Ni12CuGa3 (space group P4/mmm, tetragonal) by r²SCAN => field gradient Vzz (Cu) -0.19 ×10²¹ V/m², field gradient's asymmetry (Cu) 0.00, quadrupole coupling size (Cu) 1.02 MHz, highest NQR line (Cu) 0.511 MHz
Sr4N2Cl5 (space group Immm) by r²SCAN+rVV10 => field gradient Vzz (N) -5.69 ×10²¹ V/m², field gradient's asymmetry (N) 0.25, quadrupole coupling size (N) 2.81 MHz, highest NQR line (N) 2.28 MHz
MnAl (space group Pnma) by r²SCAN => field gradient Vzz (Mn) -3.21 ×10²¹ V/m², field gradient's asymmetry (Mn) 0.14, quadrupole coupling size (Mn) 25.6 MHz, highest NQR line (Mn) 7.65 MHz, field gradient Vzz (Al) 0.89 ×10²¹ V/m², field gradient's asymmetry (Al) 0.32
Bi3ScSe6 (space group P21/m) by r²SCAN+rVV10 => field gradient Vzz (Sc) -0.57 ×10²¹ V/m², field gradient's asymmetry (Sc) 0.91, quadrupole coupling size (Sc) 3.02 MHz, highest NQR line (Sc) 0.588 MHz
Rh2Si (space group Pnma) by r²SCAN => field gradient Vzz (Si) 2.01 ×10²¹ V/m², field gradient's asymmetry (Si) 0.41
Ti4Mn3Cu (space group P4/mmm, tetragonal) by r²SCAN => field gradient Vzz (Cu) -3.00 ×10²¹ V/m², field gradient's asymmetry (Cu) 0.00, quadrupole coupling size (Cu) 15.9 MHz, highest NQR line (Cu) 7.97 MHz
TlHg3Cl7 (space group C2/m, monoclinic) by r²SCAN+rVV10 => field gradient Vzz (Tl) -14.1 ×10²¹ V/m², field gradient's asymmetry (Tl) 0.39
YMg2Pd2 (space group I4/mmm, tetragonal) by r²SCAN => field gradient Vzz (Y) 5.52 ×10²¹ V/m², field gradient's asymmetry (Y) 0.00, field gradient Vzz (Mg) -0.35 ×10²¹ V/m², field gradient's asymmetry (Mg) 0.00, quadrupole coupling size (Mg) 1.70 MHz, highest NQR line (Mg) 0.509 MHz